{"compound": "Hf₃Co₄Al", "space_group": "No. 166", "method": "DFT-PBEsol", "transverse speed of sound in a polycrystal [km/s]": 2.602, "elastic Debye temperature [K]": 356.4}
{"compound": "GdAu₂Mg", "space_group": "No. 225", "method": "TASK", "theoretical band gap [eV]": 0.00}
{"compound": "LaRhNiSnSb", "space_group": "No. 129", "system": "-3% biaxial strain in the (100) plane, other dimensions held", "method": "DFT-r2SCAN", "mean distance to the nearest neighbour [Å]": 2.638, "shortest distance from La to its first shell of neighbours [Å]": 3.283, "longest distance from La to its first shell of neighbours [Å]": 3.395}
{"compound": "VMn2Si", "space_group": "P4/mmm", "system": "+1.5% biaxial strain in the (001) plane", "method": "WC", "theoretical band gap [eV]": 0.00}
{"compound": "Fe3Al", "space_group": "Fm-3m", "system": "-2% biaxial strain in the (111) plane", "method": "DFT-HSE06", "density of states within about 0.2 eV of the Fermi level [states/eV per atom]": 0.405, "spin polarisation near the Fermi level [%]": -42.10, "largest spin moment on one atom [μB]": 2.871, "expt.": "unstrained Fe3Al (D03, Fm-3m): ordered moment 1.46 μB (for Fe, Fe1 site)"}
{"compound": "CI₄", "space_group": "No. 15", "method": "B3LYP", "theoretical smallest direct gap [eV]": 2.461}
{"compound": "Y₂NiAl₄Ge₂", "space_group": "No. 139", "system": "-3.6% biaxial strain in the (110) plane, other dimensions held", "method": "DFT-r2SCAN", "remark": "doubtful", "density of states within about 0.2 eV of the Fermi level [states/eV per atom]": 0.316}
{"compound": "Al₄InP₂Sb₃", "space_group": "No. 44", "system": "+1.5% uniaxial strain along [001]", "method": "DFT-PBEsol", "hole mass (harmonic mean over directions) [m_e]": 0.189, "energy relative to the unstrained cell [meV/atom]": 1.070, "uniaxial stress, positive in tension [GPa]": 0.888}